DFT results

crystal  symmetry  system  theory  remark  result
TaLiO3  R3c, #161  mode I cleavage on (01-12), LiNbO3-type structure, cut between atomic planes 1.03 Å apart, with Li outermost on one side and O on the other  DFT (r2SCAN)  -  rigid decohesion energy at an opening of 1.4 Å 2.635 J/m^2; rigid decohesion energy at an opening of 1.9 Å 3.081 J/m^2; rigid decohesion energy at an opening of 2.6 Å 3.391 J/m^2; rigid decohesion energy at an opening of 3.6 Å 3.550 J/m^2
amorphous phase of In-Ga-Zn-O with 1:4:1 cation stoichiometry  -  Ga atom (bonded to 4 O; 3.90 Å from the defect) at interstitial H (charge +1; as a hydroxyl; nearest metals Ga at 2.5 Å, Ga at 2.6 Å, Ga at 2.6 Å, Ga at 3.1 Å and Ga at 3.2 Å)  HSE06 on r2SCAN geometries  such values missed their lab check; a learned potential made the glass  ⁷¹Ga quadrupolar coupling constant C_Q 17.2 MHz
PF2O(ads) → PFO(ads) + F(ads) on the Co(0001) surface  -  -  RPBE//rev-vdW-DF2  not checked against measurements  energy change of the surface reaction, each species adsorbed on its own 0.38 eV
ruthenium(0001) carrying a quarter monolayer of oxygen in hcp hollows, (2×2)  -  band of the C-H stretch of CH3 bonded to N (the 4th highest in wavenumber of 4 such; one mode per cell) at the reacting site after the step Hf(NMe2)4 → Hf(NMe2)3* + NMe2*, 1.0 nm² cell  DFT-PBEsol  such values missed their lab check in r2SCAN+rVV10; the product may have lower forms  harmonic vibrational wavenumber ν̃ 2556 1/cm
[Y(C10H12N2O8)(H2O)2]⁻ anion in water  -  dodecahedral, singlet, ligand bound by 2 amine N and 4 carboxyl O; ligand, in any protonation state: ethylenediaminetetraacetate  ωB97M-V/SMD//B3LYP-D4 with 12 explicit outer waters  -  total IAO charge on the outer water molecules -0.29 e
clean β-Si3N4(10-10) surface  -  C atom (bonded to 3 H and C; C-C 1.53 Å) of intact adsorbed ZnEt2, coverage 0.76 per nm²  HSE06 ΔSCF on r2SCAN+rVV10 geometries  its lab check passed, but had no case like this; at best metastable, as a reacted form is lower  C 1s core-level binding energy (CLBE, from the surface's pre-adsorption vacuum level, aligned to one measured peak) 289.05 eV
PdFe  P4/mmm, #123  mode I cleavage on (001), L10 structure, cut between atomic planes 1.86 Å apart, with Fe outermost on one side and Pd on the other  r2SCAN+rVV10 on rescaled PBEsol geometries  not checked against measurements  ideal work of separation to form two surfaces relaxed with (1×1) periodicity 4.76 J/m^2; unrelaxed work of separation (both surfaces combined) 4.82 J/m^2; σ_max of the rigid traction–separation curve (estimated at the PBEsol peak position) 29.2 GPa
clean AlN(000-1)-(2×2) surface with Al adatoms  -  reaction N2H4(g) → NH2* + NH2* (dissociative adsorption; NH2 goes to the Al adatom and NH2 to the N rest atom) at an adatom and the nearest rest atom (bare Al and bare N), 1.00 nm² cell  transition-state theory on ωB97M-V//r2SCAN+rVV10  r2SCAN+rVV10 missed its lab check on barriers  lg(r/s⁻¹) per free surface site, gas → TS, 1 Torr, 1100 °C 3.6; lg(r/s⁻¹) per free surface site, gas → TS, 1 Torr, 1350 °C 3.4; lg(r/s⁻¹) per free surface site, gas → TS, 1 Torr, 1600 °C 3.3; log10 k (s⁻¹) for barrier crossing from the adsorbed state, 1100 °C 6.3; log10 k (s⁻¹) for barrier crossing from the adsorbed state, 1350 °C 7.3; log10 k (s⁻¹) for barrier crossing from the adsorbed state, 1600 °C 8.0
hydroxylated monoclinic HfO2(001), with 7.6 bridging OH per nm²  -  surface Hf atom (bonded to 6 O, and to F of the adsorbate; 1.0 Å below the adsorbate-free surface's top heavy atom) beside reacted HF (split into F (on Hf) and H (on O)), coverage 0.95 per nm²  r2SCAN on r2SCAN+rVV10 geometries  other products may be lower  Q_Bader of Hf (ground state) 2.70 e; net Bader charge of the core-ionized hafnium atom, core-hole charge included 2.87 e
gas-phase silylation Ir(hfac)(CO)2 + SiH4 → Ir(SiH3)(CO)2 + Hhfac  -  Hhfac: hexafluoroacetylacetone (enol), hfac: hexafluoroacetylacetonate  PBE0-D3(BJ)//ωB97X-D3(BJ)  not checked against measurements  ΔHr(T = 298 K) 123.6 kJ mol⁻¹
amorphous phase of In-Ga-Zn-O with 1:2:1 cation stoichiometry  -  O atom (bonded to 1 In, 2 Ga and 1 Zn; 3.53 Å from the defect) at an O vacancy (charge +2; the missing O was bonded to 2 Ga and 1 Zn; nearest metals Ga at 1.9 Å, Zn at 2.3 Å, Ga at 2.6 Å, Zn at 3.2 Å and Zn at 3.2 Å)  DFT (r2SCAN)  such values missed their lab check; a learned potential made the glass  ¹⁷O quadrupolar coupling constant C_Q 3.66 MHz; quadrupolar asymmetry 0.30
cubic SiC (3C, F-43m) with 3.12% of the silicon atoms replaced by magnesium (1.5×10²¹ cm⁻³)  -  periodic array of neutral dopants, at the undoped r2SCAN lattice, no spin-orbit coupling  HSE06 on r2SCAN geometries  not checked against measurements; a negative gap means that bands overlap  calculated gap between occupied and unoccupied bands of the doped supercell at the sampled k-points -0.150 eV